DFT results

compound & space group & theory & remark & ΔH_f [eV per atom] & experimental value \\
\hline
Cr3Al4 & I4/mmm & PET-OMat-S (machine-learned potential) & - & -0.11 & - \\
C18H4Cl4N4S4 & P-1, no. 2 & LDA & doubtful: it includes the strain energy of another functional's geometry & 0.03 & - \\
Sc4HfTaCo6 & I4/mmm, no. 139 & SevenNet-0 (machine-learned potential) & - & -0.40 & - \\
TaSnS4 & P-6m2, no. 187 & r2SCAN+D3(BJ) & - & -0.72 & - \\
HfNbS4 & P2/m, no. 10 & LDA & doubtful: it includes the strain energy of another functional's geometry & -1.40 & - \\
Mo3Au & Pm-3n & MACE-MPA-0 (machine-learned potential) & - & 0.15 & - \\
Ru2Si3Ge & Pn-3m & MACE-MPA-0 (machine-learned potential) & - & -0.19 & - \\
GaAlB2As4 & P1, no. 1 & PBEsol & - & 0.02 & - \\
Co2PdSiO4 & Fmm2 & r²SCAN & - & -1.48 & - \\
K2BaTa2O7 & I4/mmm & PBEsol & - & -2.83 & - \\
ordered Sn0.25Ge0.375Si0.375 & Amm2, no. 38 & HSE06 & doubtful: it includes the strain energy of another functional's geometry & 0.11 & - \\
AgGaOS & P21/c, no. 14 & MACE-MPA-0 (machine-learned potential) & - & -0.96 & - \\
BaSrCaFeS6 & P42/mmc, no. 131 & PBEsol & - & -1.18 & - \\
CsMg3ZnNAs2 & Pmm2 & r²SCAN & - & -0.53 & - \\
CaGeF6 & P-31c & HSE06 & doubtful: it includes the strain energy of another functional's geometry & -3.19 & - \\
hR24-tungsten triboride & - & r²SCAN & - & -0.30 & - \\
TiPtO4 & Imm2, no. 44 & rev-vdW-DF2 & - & -1.94 & - \\
La6PAs5 & C2/m, no. 12 & PBEsol & - & -1.54 & - \\
CdGaSbSe & R3m & vdW-DF2 & - & -0.40 & - \\
Hf3V2Se9Te & P3m1, no. 156 & MS-B86bl & doubtful: it includes the strain energy of another functional's geometry & -0.99 & - \\
Zn2N & P42/mnm, no. 136 & PBEsol & - & 0.32 & - \\
Co3NiSe4S4 & C2/m & MS-PBEl & doubtful: it includes the strain energy of another functional's geometry & -0.27 & - \\
Nb2Zr2CN3 & R-3m, no. 166 & PBEsol & - & -1.34 & - \\
NaPbLaBr6 & P3, no. 143 & HSE06 & - & -1.74 & - \\
Ta2PdNiSi4 & Pm & r²SCAN & - & -0.31 & - \\
strontium chloride & P63/mmc, no. 194 & vdW-DF3-opt1 & - & -2.63 & SrCl2 (Fm-3m): formation enthalpy -828.4 kJ/mol (298 K) \\
Ti2Pt2S3Se5 & Pm, no. 6 & TM & doubtful: it includes the strain energy of another functional's geometry & -0.80 & - \\
PbPd6Bi & P4/mmm & LDA & doubtful: it includes the strain energy of another functional's geometry & -0.23 & - \\
YC & Cmcm & HSE06 & - & -0.03 & - \\
PbMnC2O6 & R-3m & HSE06 & doubtful: it includes the strain energy of another functional's geometry & -1.55 & - \\
CaZn7O12 & Im-3, no. 204 & WC & - & -0.99 & - \\
silver aluminum selenide & P3m1, no. 156 & SCAN & doubtful: it includes the strain energy of another functional's geometry & -0.61 & - \\